First-principles data

Formula	Space group	Theory	Formation energy [eV per atom]	experiment
Sr₉Dy₄Ga₂O₁₈	P3̄c1, trigonal	HSE06 hybrid DFT	-2.9	-
Y₅Fe₂O₁₂	C2/m, monoclinic	r2SCAN+U	-3.1	-
Rb₂Co₂O₅	Cccm, orthorhombic	r2SCAN meta-GGA	-1.3	-
TiMn₂Pt₃Sb₃	Amm2, orthorhombic	r2SCAN meta-GGA	-0.4	-
W8Os2C7	R-3m	r2SCAN meta-GGA	-0.1	-
Na₁₃Ni₇O₂₀	P2/m, monoclinic	r2SCAN+U	-1.3	-
Ba₃La₄Bi₆	R3, rhombohedral	GGA-PBE	-0.9	-
NaBeH3	Pm-3m	r2SCAN meta-GGA	-0.1	-
Y₄Rh₄Si₇	Cmcm, orthorhombic	r2SCAN meta-GGA	-1.0	-
Hg₃TeS₂	C2, monoclinic	r2SCAN+rVV10	-0.2	-
barium metatitanate	P4₁, tetragonal	GGA-PBE	-3.1	BaTiO3 (P4mm): formation enthalpy -397.6 kcal/mol (298 K)
Ba₂FeWO₆	I4/mmm, tetragonal	r2SCAN+U	-2.7	-
Cu2SiSe2S	Cc	HSE06 hybrid DFT	-0.5	-
LaH₂Br	R3̄m, rhombohedral	r2SCAN+rVV10	-1.3	-
Ba₂BiCoO₆	C2, monoclinic	r2SCAN+U	-1.9	-
InAlO₃	C2/m, monoclinic	r2SCAN meta-GGA	-2.5	-
MnPt₁₅Al₄	P4/mmm, tetragonal	r2SCAN meta-GGA	-0.7	-
Hf₂Te	C2/m, monoclinic	r2SCAN+rVV10	-0.6	-
tetragonal strontium magnesium tungstate	-	r2SCAN meta-GGA	-3.0	-
Co₁₁VO₁₆	R3̄m, rhombohedral	r2SCAN+U	-1.4	-
Na₂ZnAl₂O₅	C2/m, monoclinic	r2SCAN meta-GGA	-2.5	-
BaSrF₄	I4₁/amd, tetragonal	r2SCAN meta-GGA	-4.2	-
SrHgTe₂	R3m, rhombohedral	r2SCAN+rVV10	-0.9	-
NaLiAs2S4	P1	r2SCAN meta-GGA	-0.7	-